Simulation summary

NbPtS2Se2 (Pm), at 3 GPa by OFR2 → DOS near E_F (about ±0.2 eV) 0.484 states/eV per atom
Y₂CoNi (P4/mmm, #123) by r²SCAN → longitudinal sound velocity v_l (polycrystalline) 4.784 km/s, transverse wave speed c_T in a polycrystalline solid 2.724 km/s, θ_D from the mean sound velocity 336.0 K
C₅H₈BrIN₂OTe (P-1, #2) by HSE06+D3(BJ) (remark: without LO-TO splitting) → top zone-centre optical mode 3433 1/cm
ordered AlAs₀.₃₇₅Sb₀.₆₂₅ (R3m, #160), R3m order with 38% unlike pairs by HSE06 → heat of formation -0.4 eV atom⁻¹
Co3GeSi (Cmcm), -2.4% biaxial strain in the (001) plane by PBEsol → unit-cell parameter a 2.730 Å, lattice parameter b 11.34 Å, c 7.361 Å, mass per unit volume 8.086 g/cm³, mean nearest-neighbour distance 2.277 Å, shortest Si–neighbor distance in the first coordination shell 2.235 Å
Sc5Rh4Cu (P4/mmm), +3% shear strain between [100] and [001] by r²SCAN → DOS near E_F (about ±0.2 eV) 0.402 states/eV per atom, strain energy per atom 2.468 meV per atom, shear stress σ_s 1.640 GPa
Rh₆CoNiAl₈ (I4/mmm, #139), +3% biaxial strain in the (001) plane by HSE06 → cell volume per atom 13 A^3/atom
Mo₄IrRhCu₂ (P4/mmm, #123), -3% biaxial strain in the (001) plane by r²SCAN → unit-cell parameter a 3.604 Å, c 8.429 Å, mass per unit volume 12.22 g/cm³, mean nearest-neighbour distance 2.549 Å, shortest Rh–neighbor distance in the first coordination shell 2.549 Å, longest Rh bond length in the first coordination shell 2.772 Å
ErCr₂Ga₂ (I4/mmm, #139) by PBEsol → mass per unit volume 8.227 g/cm³, mean nearest-neighbour distance 2.608 Å, unit-cell parameter a 3.737 Å, c 11.87 Å, mean distance d_avg of the 8 nearest atoms from the Er site 2.929 Å
AgCrP2S6 (P2/c), +2.4% uniaxial strain along [001] by rev-vdW-DF2 (remark: not the ground state) → CBM effective mass 1.50 m_e
CsK₂Cl₃ (P-3m1, #164) by PET-MAD-S 1.6+D3(BJ) (machine-learned potential) → modulus of rigidity (Hill average) 9.69 GPa, VRH Young's modulus 24.71 GPa, C11 29.84 GPa, C12 9.42 GPa, C13 14.94 GPa, C33 27.27 GPa
Hf₂ZrTiO₈ (Pm, #6), +3% uniaxial strain along [001], other dimensions held by PBEsol → mean nearest-neighbour distance 1.948 Å, shortest Ti–neighbor distance in the first coordination shell 1.815 Å, longest Ti bond length in the first coordination shell 2.022 Å
Sb8Se5STe6 (Cm), -1.5% uniaxial strain along [100] by MACE-MPA-0+D3(BJ) (machine-learned potential) → strain energy per atom 0.547 meV per atom, applied uniaxial stress (σ > 0 for tension) -0.414 GPa
Pd6SbTe2 (I4mm), +1% biaxial strain in the (001) plane by HISS → calculated band-gap energy 0.0 eV
C₈H₁₂P₄ (P-1, #2), at 1.5 GPa by rVV10 → cell volume per atom 11 A^3/atom
Ca₃PdGa₃Ge₂ (P-62m, #189), +3% biaxial strain in the (0001) plane, other dimensions held by vdW-DF-cx → DOS near E_F (about ±0.2 eV) 0.334 states/eV per atom
Rb₂Al₂BiAsH₂ (Pm, #6) by PET-MAD-S 1.6+D3(BJ) (machine-learned potential) → cell volume per atom 25 A^3/atom
MgHg₂Zn₃Se₆ (Pmm2, #25) by GLLB-SC → CBM effective mass 0.09 m_e
Cd₂SiO₄ (I4/mmm, #139) by TM → heat of formation -1.8 eV atom⁻¹
Ti (R-3m, #166), -0.8% uniaxial strain along [1-100] by TM → calculated band-gap energy 0.0 eV; vs experiment: unstrained Ti (P63/mmc): band gap = 0 eV (a metal, no gap)
POBr3 (Pmn21) by HSE06+D3 → calculated band-gap energy 4.8 eV
AlMo₈ (I4/mmm, #139) by HSE06 → cell volume per atom 15 A^3/atom
FeNiAl2 (P4/mmm) by EAM (force field) → cell volume per atom 13 A^3/atom
Ge5Si3C6 (Cm), -1% biaxial strain in the (001) plane by LDA → DOS near E_F (about ±0.4 eV) 0.101 states/eV per atom